[DFT-PBEsol] Zr5C4Sb (P63/mmc, No. 194): rigidity modulus = 119 GPa, Young's modulus = 296 GPa
[DFT-r2SCAN] CuNiS4 (P21/c): rigidity modulus = 54 GPa, Young's modulus = 135 GPa
[r²SCAN+U] Y2CuMnO5 (Pmn21, No. 31): rigidity modulus = 44 GPa, Young's modulus = 120 GPa
[DFT-r2SCAN] TiFeCoSi (F-43m): rigidity modulus = 128 GPa, Young's modulus = 319 GPa
[DFT-r2SCAN] Li3MgBe2P3 (I4mm, No. 107): rigidity modulus = 52 GPa, Young's modulus = 124 GPa
[DFT-r2SCAN] AgCuInGaS4 (I-4, No. 82): rigidity modulus = 24 GPa, Young's modulus = 65 GPa
[DFT-r2SCAN] Fe5B3 (I4/mcm): rigidity modulus = 149 GPa, Young's modulus = 367 GPa
[DFT-r2SCAN] Mn2GaC (R-3m, No. 166): rigidity modulus = 93 GPa, Young's modulus = 234 GPa
[r²SCAN+U] MgCrF7 (Imma, No. 74): rigidity modulus = 17 GPa, Young's modulus = 40 GPa
[DFT-r2SCAN] YIr2O6 (P-31m, No. 162): rigidity modulus = 56 GPa, Young's modulus = 152 GPa
[DFT-r2SCAN] Fe5PdGa6 (Immm, No. 71): rigidity modulus = 59 GPa, Young's modulus = 155 GPa
[DFT-r2SCAN] TaMoFe4 (F-43m): rigidity modulus = 113 GPa, Young's modulus = 286 GPa